| compound | symmetry | case | method | direction-averaged surface stress (tensile positive) [N/m] |
|---|---|---|---|---|
| In<sub>2</sub>Te<sub>3</sub> (indium sesquitelluride) | No. 44 | (110) surface, Te-terminated, with In beneath | r²SCAN+rVV10 | 0.0 |
| BiTi<sub>8</sub>O<sub>7</sub>(130) surface | No. 65 | terminated by a half layer of Bi, with O beneath | r2SCAN | 0.9 |